{"compound": "SnZrSe2Te2", "system": "atomically thin sheet, ε_biax = +2.4% in plane", "method": "PBE", "energy relative to the unstrained structure [meV per atom]": 9.266, "average in-plane stress σ_2D (+ tensile, − compressive) [N/m]": 1.305}
{"compound": "Fe2CoPd", "space_group": "Pmmm", "method": "PBEsol", "lattice parameter along the a axis [angstrom]": 2.713, "cell length b [angstrom]": 5.661, "c-axis lattice parameter [angstrom]": 9.499, "density [g/cm^3]": 9.459, "average nearest-neighbor distance [angstrom]": 2.445, "shortest Co nearest-neighbour distance [angstrom]": 2.450}
{"compound": "LaAuAl3", "space_group": "I4mm", "method": "SevenNet-0 (machine-learned potential)", "E_form [eV per atom]": -0.67}
{"compound": "ordered Mg0.5Zn0.5O", "space_group": "R-3m", "system": "under uniaxial strain of +3% in the [11-20] direction, other dimensions fixed", "measured": "Mg0.5Zn0.5O (alloy): band gap = 4.5 eV (film, metastable solid solution)", "method": "PBE0", "calculated electronic band gap [eV]": 4.61}
{"compound": "NbO2", "space_group": "C2/m", "measured": "NbO2 (I41/a): density = 5.9 g/cm³ (single crystal, 293 K)", "method": "PBE", "lattice parameter along the a axis [angstrom]": 13.27, "cell length b [angstrom]": 3.888, "c-axis lattice parameter [angstrom]": 6.870, "density [g/cm^3]": 5.024, "average nearest-neighbor distance [angstrom]": 1.938, "conventional unit cell angle β [deg]": 111.3}
{"compound": "cubic LaScO3", "method": "PBE", "E_form [eV per atom]": -3.34}
{"compound": "InVP2I2", "space_group": "Pm", "method": "PBE+D3(BJ)", "volume [A^3/atom]": 24.9}
{"compound": "Sr2CuO3", "space_group": "Immm", "method": "r2SCAN", "first-shell Cu bond distance (max.) [angstrom]": 1.966}